[HSE06 on r²SCAN geometries] amorphous InGaZnO4, Ga atom (with a share of the trapped electrons; neighbours O at 1.89, 1.89 and 1.91 Å; nearest metal Zn at 2.40 Å; 2.42 Å from the defect) at an O vacancy holding one H (charge -1; as H on metal; the missing O was bonded to 2 Ga and 2 Zn; nearest metals Zn at 2.0 Å, Ga at 2.0 Å, Zn at 2.0 Å, Ga at 2.4 Å and Zn at 3.3 Å) (remark: such values missed their lab check; a learned potential made the glass; metals trap two of the electrons, and in HSE06 such forms are almost never as stable as charge +1): ⁷¹Ga quadrupolar coupling constant C_Q = 15.1 MHz, quadrupolar asymmetry parameter ηQ = 0.56